formula  system  method  remark  log10 of the net rate per site in s⁻¹, ignoring competing reactions (150 °C)  log10 of the net rate per site in s⁻¹, ignoring competing reactions (250 °C)  log10 of the net rate per site in s⁻¹, ignoring competing reactions (350 °C)
a-SiO$_{2}$ slab with 4.1 surface OH per nm²  reaction O-H* + HfCp2Cl2 → O-Hf(C5H5)Cl2* + CpH (HfCp2Cl2 = dichlorobis(cyclopentadienyl)hafnium) at a full inhibitor layer of acetic acid (bound by AcOH + OH* → C2H3O2* + H2O; 3.4 per nm²), less one molecule per cell,, supercell area 1.45 nm², p$_{gas}$ = 10 Pa  transition-state theory on r2SCAN+rVV10  not checked against measurements; one patch of a glass that a learned potential made; the slab has a lower form; with estimated vibrations  -12.5  -10.7  -9.5